First-principles data

Within optB88-vdW//rev-vdW-DF2, SiHI3(ads) → SiI3(ads) + H(ads) on HfSi(210) (Si termination, b < c < a setting) (remark: the same calculation in rev-vdW-DF2 missed its lab check; it probably has a faster way to split; only an estimate, as no saddle converged; further bonds break past the saddle) is found to have a transition-state energy referenced to the vapor-phase reactant of -1.57 eV. Within PBEsol on HSE06 geometries, Sn_{Ge}–H_{i} in diamond-cubic Ge (space group Fd-3m, no. 227) (approximately trigonal (C_3v) centre, charge q = 0, spin state S = 1/2, lattice constants from experiment) (remark: this charge is never the stable one; not a gapped ground state in this method; sensitive to the k-mesh) is found to have a total spin population on the Ge atoms of 0.87 electrons, a total spin population on the H atoms of 0.05 electrons and a total spin population on the Sn atoms of 0.08 electrons. An O atom (bonded to 4 Zn; 2.78 Å from the defect) at an O vacancy (charge +2; the missing O was bonded to 2 In and 2 Zn; nearest metals Zn at 2.2 Å, Zn at 2.7 Å, In at 2.8 Å, In at 3.0 Å and Zn at 3.1 Å) in amorphous ternary oxide containing indium and zinc in a mole ratio of 1 to 2 was studied in HSE06 on r2SCAN geometries (remark: such values missed their lab check; a learned potential made the glass), where its ¹⁷O QCC (C_Q) equals 3.52 MHz. Si_{N}–Ti_{Si} in beta-Si3N4 (space group P63/m, no. 176) (charge 0, spin 1/2, on the N site with 3 Si at a mean 1.73 Å, about Cs symmetry, nucleus: Si with 3 N at 1.78 to 1.79 Å, 2.5 Å from the atom with the most spin) was studied in r2SCAN on HSE06 geometries (remark: the isotropic part lacks core polarization), where its isotropic ²⁹Si hyperfine parameter A_iso equals 82.7 MHz and its anisotropic ²⁹Si hyperfine constant b (A∥ = a + 2b) equals 2.28 MHz.